DFT results

Within PBEsol on HSE06 geometries, substitutional Pd in diamond cubic silicon [#227] (charge -1, spin 1/2, about C1 symmetry, nucleus: Si with 4 Si at 2.35 to 2.36 Å, 6.0 Å from the atom with the most spin) (remark: not the lowest state that a search found; the ground state is unsure; the isotropic part lacks core polarization) is found to have an isotropic HFCC of ²⁹Si of -39.7 MHz and an A$_{dip}$(²⁹Si) (A∥ = A$_{iso}$ + 2A_dip) of -2.94 MHz.
Within PBEsol on HSE06 geometries, a vacancy on the Si sublattice adjacent to a Cl substitutional on C in 4H-silicon carbide (4H polytype, charge +1, spin 1, on the hexagonal site of Si and the quasi-cubic site of C, about Cs symmetry, nucleus: Si with 4 C at 1.83 to 1.91 Å, 1.83 Å from the atom with the most spin, mean of 4 alike) (remark: the isotropic part lacks core polarization) is found to have an isotropic HFCC of ²⁹Si of 8.16 MHz and an A$_{dip}$(²⁹Si) (A∥ = A$_{iso}$ + 2A_dip) of -0.45 MHz.
Within HSE06, a H interstitial adjacent to a Si-on-N antisite in beta-silicon nitride [#176] (charge -1, spin 1/2, on the N site with 3 Si at a mean 1.74 Å, about C1 symmetry, nucleus: Si with 4 N at 1.71 to 1.74 Å, 4.75 Å from the atom with the most spin) (remark: this charge is never the stable one; the isotropic part lacks core polarization) is found to have an isotropic HFCC of ²⁹Si of -21.7 MHz and an A$_{dip}$(²⁹Si) (A∥ = A$_{iso}$ + 2A_dip) of -1.23 MHz.